First-principles data

ferrobustamite (FeCa₅Si₆O₁₈); HSE06; electronic permittivity 2.69; refractive index 1.64; birefringence 0.016; reflectance below the gap 0.059; electronic polarisability 33.2 Å³ per formula unit
VLiRb₂S₄ [#70]; HSE06; electronic permittivity 3.66; refractive index 1.91; birefringence 0.125; reflectance below the gap 0.098; electronic polarisability 24.3 Å³ per formula unit
FeHC5O4 [C2/m]; HSE06; electronic permittivity 3.72; refractive index 1.93; birefringence 0.489; reflectance below the gap 0.100; electronic polarisability 12.6 Å³ per formula unit
C₁₆H₁₄FeN₆S₄ [#2]; r2SCAN+rVV10 and HSE06; electronic permittivity 3.10; ionic permittivity 1.40; refractive index 1.76; birefringence 0.169; reflectance below the gap 0.076; electronic polarisability 47.4 Å³ per formula unit
PbCuAsO4 [P-1]; r²SCAN; electronic permittivity 4.29; ionic permittivity 8.61; refractive index 2.07; birefringence 0.101; reflectance below the gap 0.122; electronic polarisability 13.4 Å³ per formula unit
Bi₂PdSe₄O₁₂ [#14]; HSE06; electronic permittivity 3.93; refractive index 1.98; birefringence 0.125; reflectance below the gap 0.108; electronic polarisability 35.4 Å³ per formula unit
Li₆PS₅I [#9]; r²SCAN; electronic permittivity 3.77; ionic permittivity 3.87; refractive index 1.94; birefringence 0.017; reflectance below the gap 0.103; electronic polarisability 30.0 Å³ per formula unit
cubic perovskite SrCsF₃; r²SCAN; electronic permittivity 2.16; ionic permittivity 21.3; refractive index 1.47; birefringence 0.000; reflectance below the gap 0.036; electronic polarisability 7.21 Å³ per formula unit
CsCdN₃O₆ [#146]; HSE06; electronic permittivity 2.71; refractive index 1.65; birefringence 0.010; reflectance below the gap 0.060; electronic polarisability 14.1 Å³ per formula unit
In₃AgTe₄ [#115]; HSE06; electronic permittivity 8.70; refractive index 2.95; birefringence 0.409; reflectance below the gap 0.244; electronic polarisability 51.2 Å³ per formula unit
La3YZr4O14 [R-3m]; HSE06; electronic permittivity 4.16; refractive index 2.04; birefringence 0.001; reflectance below the gap 0.117; electronic polarisability 37.9 Å³ per formula unit
Al₇GaO₁₂ [#148]; r²SCAN; electronic permittivity 3.16; ionic permittivity 7.27; refractive index 1.78; birefringence 0.011; reflectance below the gap 0.079; electronic polarisability 17.3 Å³ per formula unit